DFT results

When the reaction Ir(C2H4)2(acac)(g) + 2 N2H4(g) → Ir(s) + 3/2 C2H4(g) + 4 HCN(g) + 2 CO(g) + 13/2 H2(g) (acac: acetylacetonate) is calculated with RPBE//rev-vdW-DF2 (remark: this method missed its lab check, putting depositions too far uphill), the electronic energy change of the reaction, ΔE is 6.18 eV, the free energy of reaction, ΔGr, at 200 °C and a partial pressure of 1 bar for each gas is -3.14 eV, the free energy of reaction, ΔGr, at 300 °C and a partial pressure of 1 bar for each gas is -4.69 eV and the free energy of reaction, ΔGr, at 400 °C and a partial pressure of 1 bar for each gas is -6.26 eV.

When the reaction Mo((CH3)3CN)2(N(CH3)2)2(g) + 2 SiH3Cl(g) → MoSi2(s) + 2 (CH3)3CNH2(g) + 2 CH3NCH2(g) + H2(g) + 2 HCl(g) is calculated with rev-vdW-DF2 (remark: this method missed its lab check, putting depositions too far uphill), the electronic energy change of the reaction, ΔE is 0.59 eV, the free energy of reaction, ΔGr, at 200 °C and a partial pressure of 1 bar for each gas is -1.96 eV, the free energy of reaction, ΔGr, at 300 °C and a partial pressure of 1 bar for each gas is -2.48 eV and the free energy of reaction, ΔGr, at 400 °C and a partial pressure of 1 bar for each gas is -3.01 eV.

We ran optB88-vdW//rev-vdW-DF2 on the reaction TiCl4(g) + 4 Si2H6(g) → TiSi2(s) + 2 SiCl2(g) + 4 H2(g) + 4 SiH4(g) (remark: this method missed its lab check, putting depositions too far uphill) and found that its electronic energy change of the reaction, ΔE is 2.35 eV, its free energy of reaction, ΔGr, at 200 °C and a partial pressure of 1 bar for each gas is -0.56 eV, its free energy of reaction, ΔGr, at 300 °C and a partial pressure of 1 bar for each gas is -1.10 eV and its free energy of reaction, ΔGr, at 400 °C and a partial pressure of 1 bar for each gas is -1.64 eV.

We ran optB88-vdW//rev-vdW-DF2 on the reaction 3 Al(CH3CH(CH2)CH3)3(g) + Ni(CH2CHCH2)Cp(g) → NiAl(s) + Al(CH3CH(CH2)CH3)2Cp(g) + Al(CH3CH(CH2)CH3)2(CH2CHCH2)(g) + 5 CH3C(CH2)CH3(g) + 5/2 H2(g) (remark: this method missed its lab check, putting depositions too far uphill) and found that its electronic energy change of the reaction, ΔE is 1.40 eV, its free energy of reaction, ΔGr, at 200 °C and a partial pressure of 1 bar for each gas is -3.19 eV, its free energy of reaction, ΔGr, at 300 °C and a partial pressure of 1 bar for each gas is -4.00 eV and its free energy of reaction, ΔGr, at 400 °C and a partial pressure of 1 bar for each gas is -4.82 eV.

When the reaction Ru(CH2CHCHCH2)(PhEt)(g) + 13 O2(g) → Ru(s) + 12 CO2(g) + 6 H2(g) + 2 H2O(g) (PhEt: ethylbenzene) is calculated with optB88-vdW//rev-vdW-DF2 (remark: this method missed its lab check, putting depositions too far uphill), the electronic energy change of the reaction, ΔE is -52.57 eV, the free energy of reaction, ΔGr, at 200 °C and a partial pressure of 1 bar for each gas is -56.53 eV, the free energy of reaction, ΔGr, at 300 °C and a partial pressure of 1 bar for each gas is -57.20 eV and the free energy of reaction, ΔGr, at 400 °C and a partial pressure of 1 bar for each gas is -57.90 eV.

When the reaction Pt(CH3)2(CO)2(g) + 2 (CH3)2NNH2(g) → Pt(s) + 2 CH3NCH2(g) + 2 HCN(g) + 2 CO(g) + 5 H2(g) is calculated with optB88-vdW//rev-vdW-DF2 (remark: this method missed its lab check, putting depositions too far uphill), the electronic energy change of the reaction, ΔE is 4.73 eV, the free energy of reaction, ΔGr, at 200 °C and a partial pressure of 1 bar for each gas is -1.73 eV, the free energy of reaction, ΔGr, at 300 °C and a partial pressure of 1 bar for each gas is -2.79 eV and the free energy of reaction, ΔGr, at 400 °C and a partial pressure of 1 bar for each gas is -3.87 eV.

We ran optB88-vdW//rev-vdW-DF2 on the reaction W((CH3)3CN)2(N(CH3)2)2(g) + 12 H2O(g) → W(s) + 12 CO(g) + 27 H2(g) + 2 N2(g) (remark: this method missed its lab check, putting depositions too far uphill) and found that its electronic energy change of the reaction, ΔE is 24.99 eV, its free energy of reaction, ΔGr, at 200 °C and a partial pressure of 1 bar for each gas is 1.74 eV, its free energy of reaction, ΔGr, at 300 °C and a partial pressure of 1 bar for each gas is -1.88 eV and its free energy of reaction, ΔGr, at 400 °C and a partial pressure of 1 bar for each gas is -5.55 eV.

We ran RPBE//rev-vdW-DF2 on the reaction Cu(acac)2(g) + N2H4(g) → Cu(s) + 4/3 Hacac(g) + 2/3 CH3CCH(g) + 2/3 CH2CO(g) + NHNH(g) + 2/3 H2O(g) (Hacac: acetylacetone (enol), acac: acetylacetonate) (remark: this method missed its lab check, putting depositions too far uphill) and found that its electronic energy change of the reaction, ΔE is 1.93 eV, its free energy of reaction, ΔGr, at 200 °C and a partial pressure of 1 bar for each gas is -0.21 eV, its free energy of reaction, ΔGr, at 300 °C and a partial pressure of 1 bar for each gas is -0.59 eV and its free energy of reaction, ΔGr, at 400 °C and a partial pressure of 1 bar for each gas is -0.97 eV.

When the reaction Sc(N(CH3)2)3(g) + SiH3CH3(g) → ScSi(s) + 3 CH3NCH2(g) + 5/2 H2(g) + CH4(g) is calculated with r2SCAN+rVV10//rev-vdW-DF2 (remark: this method missed its lab check, putting depositions too far uphill), the electronic energy change of the reaction, ΔE is 2.73 eV, the free energy of reaction, ΔGr, at 200 °C and a partial pressure of 1 bar for each gas is -0.48 eV, the free energy of reaction, ΔGr, at 300 °C and a partial pressure of 1 bar for each gas is -1.05 eV and the free energy of reaction, ΔGr, at 400 °C and a partial pressure of 1 bar for each gas is -1.63 eV.

We ran RPBE//rev-vdW-DF2 on the reaction HfI4(g) + 4 SiH3Cl(g) → HfSi2(s) + 2 SiCl2(g) + 6 H2(g) + 4 I(g) (remark: this method missed its lab check, putting depositions too far uphill) and found that its electronic energy change of the reaction, ΔE is 10.07 eV, its free energy of reaction, ΔGr, at 200 °C and a partial pressure of 1 bar for each gas is 6.24 eV, its free energy of reaction, ΔGr, at 300 °C and a partial pressure of 1 bar for each gas is 5.49 eV and its free energy of reaction, ΔGr, at 400 °C and a partial pressure of 1 bar for each gas is 4.74 eV.